Simulation summary

| compound | space group | functional | result |
|---|---|---|---|
| Y2Ni2S5 | Cmc2_1 | r²SCAN+rVV10 | cell volume per atom 17.8 Å3/atom |
| InAlO3 | P63/mmc | r²SCAN | ΔEf -2.55 eV/atom |
| TmFePd6 | P4/mmm | r²SCAN | ΔEf -0.55 eV/atom |
| Al2Ge | Cmcm | r²SCAN | magnetic moment 0.00 μB/atom |
| SrNi2C2 | Amm2 | r²SCAN | computed band gap 0.00 eV |
| SrYAlTiO6 | P4_2/n | r²SCAN | calculated density 5.25 g/cm^3; decomposition energy ΔEd (compound minus competing phases) 44 meV per atom; crystal binding energy relative to isolated atoms 6.63 eV/atom |
| BaSr5TiRu3SbO18 | R3 | HSE | computed lowest direct bandgap 1.53 eV |
| Co4Sn5 | Cmcm | r²SCAN | cell volume per atom 18.9 Å3/atom |